Formula  Space group  Functional  Shear modulus (VRH average) [GPa]  VRH Young's modulus [GPa]  Single-crystal elastic constant C11 [GPa]  Single-crystal elastic constant C12 [GPa]  Single-crystal elastic constant C13 [GPa]  Single-crystal elastic constant C33 [GPa]
tetragonal Al3IrRu4Ti2  P4mm, No. 99  SevenNet-0 (machine-learned potential)  64.44  175.2  287.8  167.6  167.9  289.2
In3PAs2  I-4m2  MACE-MPA-0 (machine-learned potential)  23.10  61.18  95.29  29.96  48.95  75.74